DFT results

According to r2SCAN, PtFeTi2Sb2 (I-42d) (remark: doubtful) has a directionally averaged hole effective mass (harmonic mean) of 0.657 m_e.
According to MS-PBEl, a two-dimensional structure of PtHfS3Se (Pm) (number of layers: 1) has a directionally averaged hole effective mass (harmonic mean) of 0.765 m_e.
At the r2SCAN level, Au3Na2KC6 (C2/m) shows a directionally averaged hole effective mass (harmonic mean) of 0.792 m_e, an arithmetic mean of the Voigt and Reuss shear moduli of 22.00 GPa, a modulus of elasticity (Hill average) of 56.97 GPa, a frequency of the highest optical mode at Γ in the computed cell of 2043 1/cm, a Voigt-Reuss-Hill Poisson ratio ν_VRH of 0.295 and a longitudinal acoustic velocity (polycrystalline average) of 3.839 km/s.
At the r2SCAN+rVV10 level, PbGeTeO6 (P312) shows a directionally averaged hole effective mass (harmonic mean) of 0.649 m_e.